Calculated properties

| Crystal | Space group | System | Theory | Remark | Result |
|---|---|---|---|---|---|
| Ru3NiAl6 (010) | Amm2, no. 38 | 8.6 Å thick film | DFT (r2SCAN) | - | work function 4.7 eV |
| SrTiF6 | R-3m | (11-20) surface, 14.3 Å film | SOGGA | - | ionization potential 9.2 eV |
| BaRuPtO6 (11-20) | P312, no. 149 | 10.5 Å thick film | hybrid DFT (HSE06) | - | computed band gap 1.2 eV |
| ScHfIrCu (110) | F-43m, no. 216 | 9.1 Å thick film | vdW-DF3-opt2 | doubtful: it includes the strain energy of another functional's geometry | surface energy 1.7 J/m² |
| ordered Sn0.6Ge0.4 | Cm, no. 8 | - | WC | - | density of states within about 0.4 eV of the Fermi level 0.446 states/eV per atom |
| CoPSe | Pca21 | (010) surface, 11.1 Å film | HISS | - | computed band gap 1.9 eV |
| PdAuAgIn | I-4m2 | Pt substituting for Pd, 1 in 8 | hybrid DFT (HSE06) | - | density of states within about 0.4 eV of the Fermi level 0.295 states/eV per atom |
| SrAuAs (110) | I4_1md, no. 109 | 4.6 Å thick film | hybrid DFT (HSE06) | doubtful: it includes the strain energy of another functional's geometry | surface energy 0.6 J/m² |
| Cs2NaTiF6 | Fm-3m | - | DFT (r2SCAN) | - | largest spin moment on one atom 0.791 μB |
| CaLaAgTe3 (010) | P2_1/m, no. 11 | 10.8 Å thick film | HISS+SOC | - | computed smallest direct gap 1.447 eV |
| diplatinum silicide | P31m, no. 157 | Re dopant on a Pt site (4-fold site), 1 in every 18 substituted | PET-OMat-S (machine-learned potential) | - | substitution energy 1.8 eV |
| Y3Ni8Ag | R3m | Sc substituting for Y (next to 12 Ni and 4 Y), 1 in 9 | PET-MAD-S 1.6 (machine-learned potential) | - | substitution energy -0.2 eV |